First-principles data

reaction AlH2(Cp)* → AlH2* + (Cp)* on Al/Ir-terminated IrAl(110) / harmonic transition-state theory on r²SCAN+rVV10//rev-vdW-DF2 (remark: the same calculation in rev-vdW-DF2 missed its lab check on barriers; a bond is so stretched that an adsorbate may be little more than its pieces; the barrier may be far too high, as the path may not begin at the reactant's lowest pose) / log10 of the forward rate constant in s⁻¹ at 200 °C: -7.4 / log10 of the forward rate constant in s⁻¹ at 300 °C: -3.9 / log10 of the forward rate constant in s⁻¹ at 400 °C: -1.4 / log10 of the reverse reaction rate per site in s⁻¹ at unit coverages and 300 °C: -1.9
gas-phase dissociative electron attachment e⁻ + SnMe3 → SnMe2 + CH3⁻ / ωB97M-V//ωB97X-D3(BJ) (remark: not checked against measurements) / thermochemical reaction threshold ΔE(0 K): 1.61 eV
2×1-reconstructed Si(001), otherwise H-terminated, reaction Ge2H6(g) → Ge2H5* + H* (dissociative adsorption) at neighbouring atoms of two dimers in one row (bare Si and bare Si), 2.36 nm² slab cell / r²SCAN+rVV10 (remark: not checked against measurements) / adsorption energy before reaction (negative if bound): -0.43 eV / ΔE$_{rxn}$ from the separated reactants to the product: -2.73 eV
TaC (No. 225), cleavage fracture on (100) planes, tantalum and carbon in the top layer of each fracture surface, split between planes spaced 2.23 Å apart / r2SCAN / rigid decohesion energy at an opening of 0.15 Å: 0.211 J/m^2 / rigid decohesion energy at an opening of 0.3 Å: 0.683 J/m^2 / rigid decohesion energy at an opening of 0.39 Å: 1.012 J/m^2 / rigid decohesion energy at an opening of 0.45 Å: 1.232 J/m^2 / rigid decohesion energy at an opening of 0.6 Å: 1.758 J/m^2 / rigid decohesion energy at an opening of 0.8 Å: 2.365 J/m^2
surface dissociation step HfCl$_2$* + * → HfCl* + Cl* on Hf/N-terminated HfN(100) / harmonic transition-state theory on r²SCAN+rVV10//rev-vdW-DF2 (remark: the same calculation in rev-vdW-DF2 missed its lab check on barriers) / log10 of the forward rate constant in s⁻¹ at 200 °C: -1.4 / log10 of the forward rate constant in s⁻¹ at 300 °C: 1.1 / log10 of the forward rate constant in s⁻¹ at 400 °C: 2.8
monoclinic (P21/c) ZrO2 with Y on 3.12% of the cation sites and Nb on 3.12% of the cation sites, stress-free, one quasi-random Zr30YNbO64 cell / HSE06 on r²SCAN+rVV10 geometries (remark: not checked against measurements) / energy relative to the polar orthorhombic Pca2_1 phase: -58.1 meV per formula unit
the aqueous conversion of [Ba(H2PO4)(H2O)8]⁺ (tricapped trigonal prismatic, singlet, ligand bound by 1 phosphoryl O, protonated at phosphoryl O ×2) to [Ba(H2PO4)(H2O)8]⁺ (tricapped trigonal prismatic, singlet, ligand bound by 1 phosphoryl OH, protonated at coordinated phosphoryl O and phosphoryl O), ligand, in any protonation state: phosphate / r²SCAN-D4/SMD//B3LYP-D4 with no outer waters (remark: not checked against measurements) / standard-state Gibbs free energy change (25 °C): -2.0 kJ/mol
wurtzite ZnO with indium substituted on 12.5% of cation sites and a compensating cation-vacancy concentration of 6.25% of cation sites, fully relaxed, single Zn$_{39}$In$_6$O$_{48}$ SQS / HSE06 (remark: not checked against measurements) / low-frequency dielectric constant for E ⊥ c, clamped cell: 8.40 / static relative permittivity ε$_r$ along c at constant strain: 10.48
Sc substituting for one Al atom in the top layer of Al/Ni-terminated NiAl(110) / r²SCAN+rVV10 on rescaled rev-vdW-DF2 geometries (remark: the same calculation in rev-vdW-DF2 missed its lab check on pure metals) / ΔE$_{sub}$ (Sc from Sc(s), Al to Al(s)): -0.25 eV / solute segregation energy (zero at the corresponding site 4.2 Å deep, negative where this site is more stable): -0.97 eV
pristine (0001) face of the α polymorph of Al$_2$O$_3$, ordered monolayer of the thiol C11H25NS (R-SH → RS* + H*, R = 11-aminoundecyl, H* on a surface anion), 2.56 molecules per square nanometre, with 1 in the computational cell / optB88-vdW on rev-vdW-DF2 geometries (remark: this kind of calculation missed its lab check; such changes were mostly too negative) / vacuum level shift ΔE$_{vac}$ on coating, excluding band bending: -0.20 eV
missing germanium atom near the interface of pseudomorphic Si$_{0.5}$Ge$_{0.5}$ on Si(001), 2.1 Å into the Si0.5Ge0.5 from interface 1, at a site bonded to 2 Ge + 2 Si, Fermi level at the VBM of Si0.5Ge0.5, against Ge / HSE06 (remark: one site in one model; not checked against measurements) / formation energy, charge state 0: 3.22 eV / formation energy, charge state -1: 3.52 eV / formation energy, charge state -2: 3.97 eV
the reaction CH3OH* + F* → CH3O* + HF* on Mo(110) precovered with 10.7 F per nm², 1.12 nm² cell / RPBE//rev-vdW-DF2 (remark: an adsorbed state may be short-lived; the layer has a lower arrangement that the search missed; the top lies below the separated reactants or products) / activation energy of the reverse reaction from the separately adsorbed products: 0.20 eV